Calculations on the surface reaction cyclo[C(CHCH2)CHCHCHCH](ads) → cyclo[C(CHCH)CHCHCHCH](ads) + H(ads) on Ru(10-11) with optB88-vdW//rev-vdW-DF2 (remark: not checked against measurements) yield a reaction energy E_rxn, non-interacting separate adsorbates of -0.18 eV.
Calculations on the reaction MoO2Br2 → MoO2Br* + Br* at a full inhibitor layer of acetic acid (bound by AcOH → C2H3O* + O* + ½ H2; 3.9 per nm²) on pristine Mo(110) (1.54 nm² cell) with r²SCAN+rVV10 (remark: not checked against measurements) yield a reaction energy to the adsorbed products, relative to the separated reactants of -2.26 eV.